Computed values

Q: What does r²SCAN+SOC give for a substitutional platinum impurity at the iridium site in Zr2V3Ir [R-3m] (25% Pt-doped) (remark: doubtful: the average over energy may be far from the value at the Fermi level itself, and can even change the other way)?
A: The near-Fermi-level density of states (DOS, window half-width ≈ 0.4 eV) is 0.804 states/eV per atom.

Q: What does r²SCAN+rVV10+SOC give for a substitutional cadmium impurity at the cobalt site in Co2ZrSi2 [I4/mmm] (25% Cd-doped)?
A: The near-Fermi-level density of states (DOS, window half-width ≈ 0.4 eV) is 0.543 states/eV per atom.

Task: estimate the HSE06 result for a neutral O interstitial in ZrNb5N6 [R32] (48-atom cell).
Answer: near-Fermi-level density of states (DOS, window half-width ≈ 0.4 eV) 0.219 states/eV per atom

Q: What does MS1 give for a neutral Ga vacancy in Ru4Zn2GaGe [P4/mmm] (32-atom cell)?
A: The near-Fermi-level density of states (DOS, window half-width ≈ 0.4 eV) is 1.082 states/eV per atom.

Task: estimate the PBEsol result for Mg6YSc3Co4 [Cm].
Answer: near-Fermi-level density of states (DOS, window half-width ≈ 0.4 eV) 0.803 states/eV per atom and alloy formation enthalpy from the Cmmm parent compounds Mg3Y2Co2 and Mg3Sc2Co2 9.991 meV/atom

Task: estimate the HSE06 result for a neutral molybdenum-site vacancy in TaNbMoP3 [Cm] (supercell size: 36 atoms).
Answer: near-Fermi-level density of states (DOS, window half-width ≈ 0.4 eV) 0.257 states/eV per atom

Task: estimate the HSE06 result for Ti6PtSn [Pm-3].
Answer: near-Fermi-level density of states (DOS, window half-width ≈ 0.4 eV) 0.589 states/eV per atom

Task: estimate the HSE06 result for V substituting for La in La2Cu2O5 [Pbam] (1 in 8).
Answer: near-Fermi-level density of states (DOS, window half-width ≈ 0.4 eV) 0.186 states/eV per atom

Q: What does r2SCAN give for a substitutional titanium impurity at the scandium site (site 3 of 3) in Sc5ZrRu6 [C2/m] (substitution level 1/10)?
A: The near-Fermi-level density of states (DOS, window half-width ≈ 0.4 eV) is 0.704 states/eV per atom.

Q: What does optB88-vdW give for a substitutional gold impurity at the iridium site in Y2IrNi3 [R-3m] (substitution level 1/4)?
A: The near-Fermi-level density of states (DOS, window half-width ≈ 0.4 eV) is 0.782 states/eV per atom.

Task: estimate the r2SCAN result for a substitutional molybdenum impurity at the tungsten site (next to 7 Ta and 7 W) in Ta7W5 [Cmmm] (substitution level 1/10).
Answer: near-Fermi-level density of states (DOS, window half-width ≈ 0.4 eV) 0.795 states/eV per atom

Q: What does r²SCAN+SOC give for a substitutional silicon impurity at the copper site in Sr2CuO3 [Immm] (substitution level 1/5)?
A: The near-Fermi-level density of states (DOS, window half-width ≈ 0.4 eV) is 0.140 states/eV per atom.

Q: What does vdW-DF-cx give for Sc8RuPtPd4Zn2 [C2/m]?
A: The near-Fermi-level density of states (DOS, window half-width ≈ 0.4 eV) is 0.665 states/eV per atom.

Q: What does PBEsol give for a neutral magnesium-site vacancy (20-fold site) in Mg3Ag2Al7 [R-3m] (supercell size: 48 atoms)?
A: The near-Fermi-level density of states (DOS, window half-width ≈ 0.4 eV) is 0.351 states/eV per atom.

Q: What does r2SCAN give for a neutral gallium-site vacancy in Pd4CuGaAs [P4/mmm] (supercell size: 28 atoms)?
A: The near-Fermi-level density of states (DOS, window half-width ≈ 0.4 eV) is 0.270 states/eV per atom.

Task: estimate the mBEEF result for TiCoNiCu [F-43m].
Answer: near-Fermi-level density of states (DOS, window half-width ≈ 0.4 eV) 0.538 states/eV per atom

Q: What does MN15-L give for a substitutional aluminum impurity at the zinc site in antiperovskite Ni3ZnC (substitution level 1/8)?
A: The near-Fermi-level density of states (DOS, window half-width ≈ 0.4 eV) is 0.628 states/eV per atom.

Task: estimate the PBEsol result for a neutral tungsten-on-titanium antisite defect in TiW2 [I4/mmm] (supercell size: 27 atoms).
Answer: near-Fermi-level density of states (DOS, window half-width ≈ 0.4 eV) 0.872 states/eV per atom

Task: estimate the HSE06 result for Se substituting for C (next to 6 Ta) in Ta2Nb3C2N3 [P3m1] (1 in 8).
Answer: near-Fermi-level density of states (DOS, window half-width ≈ 0.4 eV) 0.311 states/eV per atom

Q: What does PBEsol give for a substitutional lead impurity at the tin site in Sr3Ru4Sn4 [I-43m] (25% Pb-doped)?
A: The near-Fermi-level density of states (DOS, window half-width ≈ 0.4 eV) is 0.710 states/eV per atom.

Task: estimate the r2SCAN result for a substitutional germanium impurity at the silicon site (site 2 of 3) in Ca2Pt3PdSi4 [C222] (substitution level 1/12).
Answer: near-Fermi-level density of states (DOS, window half-width ≈ 0.4 eV) 0.420 states/eV per atom

Q: What does v2-sregTM give for CuCr2Te4 [I41/amd]?
A: The near-Fermi-level density of states (DOS, window half-width ≈ 0.4 eV) is 0.298 states/eV per atom, the spin polarization near EF is 33.32 % and the largest on-site spin moment is 3.007 Bohr magnetons.
As measured, CuCr2Te4 (spinel, Fd-3m) has an ordered moment of 1.982 μB (for Cr, 298 K, B site).

Q: What does mBEEF give for Fe3Co4NiB4 [Amm2]?
A: The near-Fermi-level density of states (DOS, window half-width ≈ 0.4 eV) is 0.559 states/eV per atom, the spin polarization near EF is -52.99 % and the largest on-site spin moment is 2.518 Bohr magnetons.

Q: What does PBEsol give for a substitutional palladium impurity at the cobalt site in a sheet of CoO2 (substitution level 1/12)?
A: The near-Fermi-level density of states (DOS, window half-width ≈ 0.4 eV) is 0.724 states/eV per atom, the spin polarization near EF is -60.57 %, the total magnetic moment per cell is 10.98 Bohr magnetons and the largest on-site spin moment is 0.757 Bohr magnetons.

Q: What does HISS give for TiCoAl [I4mm]?
A: The near-Fermi-level density of states (DOS, window half-width ≈ 0.4 eV) is 0.553 states/eV per atom.

Q: What does BEEF-vdW give for Au2As4OF23 [P1]?
A: The near-Fermi-level density of states (DOS, window half-width ≈ 0.4 eV) is 0.101 states/eV per atom.

Q: What does r²SCAN+SOC give for Ta2InSe2S2 [Cm]?
A: The near-Fermi-level density of states (DOS, window half-width ≈ 0.4 eV) is 0.375 states/eV per atom.

Task: estimate the LAK result for a neutral aluminum-site vacancy in MnIr3Al2 [P4/mmm] (supercell size: 24 atoms).
Answer: near-Fermi-level density of states (DOS, window half-width ≈ 0.4 eV) 0.457 states/eV per atom, spin polarization near EF -5.04 %, total magnetic moment per cell 0.350 Bohr magnetons and largest on-site spin moment 3.888 Bohr magnetons

Q: What does r2SCAN give for Zr substituting for Hf in MgHf2Ni9 [P4/mmm] (1 in 8)?
A: The near-Fermi-level density of states (DOS, window half-width ≈ 0.4 eV) is 0.575 states/eV per atom, the spin polarization near EF is -41.56 %, the total magnetic moment per cell is 4.925 Bohr magnetons and the largest on-site spin moment is 0.533 Bohr magnetons.

Q: What does r²SCAN-L give for neutral boron in an interstitial position in Pt3CuAl6 [P3m1] (supercell size: 40 atoms)?
A: The near-Fermi-level density of states (DOS, window half-width ≈ 0.4 eV) is 0.189 states/eV per atom.

Q: What does r2SCAN give for Fe substituting for Al (site 1 of 2) in Ti2Ru5Al3 [P-1] (1 in 9)?
A: The near-Fermi-level density of states (DOS, window half-width ≈ 0.4 eV) is 0.555 states/eV per atom, the spin polarization near EF is 1.28 %, the total magnetic moment per cell is 3.307 Bohr magnetons and the largest on-site spin moment is 3.054 Bohr magnetons.

Q: What does r2SCAN give for Rb2CoS2 [Ibam] (remark: not the ground state)?
A: The near-Fermi-level density of states (DOS, window half-width ≈ 0.4 eV) is 0.055 states/eV per atom, the spin polarization near EF is -95.44 % and the largest on-site spin moment is 2.440 Bohr magnetons.